Calculations on Ti3Mo3Co7 (space group R3m, No. 160) with r2SCAN+rVV10 yield an enthalpy of formation of -0.05 eV atom⁻¹.
With optB88-vdW, we obtain for HfAuAl (space group F-43m) a conduction-band effective mass of 0.33 mₑ.
Calculations on TlI-type AgCl with PBE yield a ΔE relative to the B1 phase of 32.28 meV/atom.
Calculations on FeCoB (space group Ima2, No. 46) with PBEsol yield a distance from B to its farthest first-shell neighbor of 2.139 angstrom.